Calculated properties

[PBEsol] GeInScSe4 (space group I-4m2, no. 119), (001) in-plane biaxial strain of +2%: DOS near E_F (about ±0.2 eV) = 0.216 states/eV per atom, strain energy E_s = 8.021 meV/atom, half-trace of the in-plane stress tensor (compression negative) = 2.686 GPa
[SevenNet-l3i5 (machine-learned potential)] CNbZr (space group P3m1, no. 156): Voigt–Reuss–Hill shear modulus = 63.84 GPa, E_Hill = 167.7 GPa, C11 = 273.5 GPa, C12 = 99.28 GPa, C13 = 90.09 GPa, C33 = 246.4 GPa
[MACE-MPA-0 (machine-learned potential)] layered perovskite O4RuSr2 (space group I4/mmm, no. 139), (001) in-plane biaxial strain of -1.6%: strain energy E_s = 4.573 meV/atom, half-trace of the in-plane stress tensor (compression negative) = -3.506 GPa
[PET-OMat-S (machine-learned potential)] AgCuInPt3 (space group P-6m2, no. 187), at a pressure of 2.5 GPa: average volume per atom = 16.1 Å3/atom